Calculated properties

r2SCAN+rVV10 gives the etch step (*Ge)(*GeH)2GeH + HBr(g) → (*GeH)2GeHBr + *GeH (HBr breaking the Ge-Ge back bond) on Ge(110) with a single hydrogen atom chemisorbed on each first-layer germanium atom (1.36 nm² slab model) (remark: not checked against measurements) a binding energy of the reactant to the surface (negative if bound) of -0.15 eV and a product energy relative to the separated reactants of -0.22 eV. HSE06-D3(BJ)//r2SCAN+rVV10 with a CCSD(T) cluster correction gives the reaction N-GaEt2* + N2H4 → N-GaEt(NHNH2)* + C2H6 (co-reactant's ligand exchange; following N-H* + GaEt3 → N-GaEt2* + C2H6; the grafted Ga is bonded to one N and one NH2 of the surface) on β-Si3N4(0001) with 6.0 NH2 and 6.0 NH per nm² (1.50 nm² cell) (remark: not checked against measurements) an initial-state adsorption energy ΔE_ads (negative if energetically favourable) of -0.55 eV, a reaction energy after byproduct desorption, relative to the separated reactants of -0.61 eV, an energy of reaction with all products still adsorbed, relative to the isolated reactants of -0.89 eV and a desorption energy of the gas-phase product of 0.28 eV.